{"compound": "dimerized Si(100) (2×1) carrying 6.8 F atoms/nm² on former Cl sites of an adlayer of one Cl per dimer atom", "system": "recoil ejection of SiF from the surface, kick along the outward normal to the group SiF as a whole, which has 3 Si-Si bonds to the surface and whose Si lies 1.51 Å below the highest atom, 1.18 nm² cell at 0 K, one trajectory after a recoil of 8.553 eV", "method": "r2SCAN molecular dynamics", "force on SiF at 8.97 fs (positive back toward the surface) [eV/Å]": 3.46, "force on SiF at 18.76 fs (positive back toward the surface) [eV/Å]": 4.63, "force on SiF at 30.52 fs (positive back toward the surface) [eV/Å]": 2.24, "force on SiF at 45.05 fs (positive back toward the surface) [eV/Å]": 1.12, "force on SiF at 60.56 fs (positive back toward the surface) [eV/Å]": 1.08, "force on SiF at 79.95 fs (positive back toward the surface) [eV/Å]": 0.97}